r2SCAN+U run on MoTm2SbO8 (space group Cmmm) (remark: 4f levels left out) finished: calculated bandgap = 2.61 eV
DFT-r2SCAN run on EuSc(BO3)2 (space group R-3) finished: calculated bandgap = 0.32 eV
DFT-r2SCAN run on Pa2ScNiS5 (space group Cmc2_1) finished: calculated bandgap = 0.00 eV
DFT-HSE06 run on Rb2MgZn3F12 (space group R-3m) finished: calculated bandgap = 0.00 eV
r2SCAN+rVV10 run on Re4AgO8F13 (space group C2) finished: calculated bandgap = 2.54 eV
r2SCAN+rVV10 run on Na3Y3NpTe8 (space group R-3m) finished: calculated bandgap = 0.79 eV
GW (G₀W₀@r2SCAN) run on antifluorite PtK2Cl6 finished: calculated bandgap = 4.18 eV
DFT-HSE06 run on MgCo5MnO12 (space group P1) finished: calculated bandgap = 2.58 eV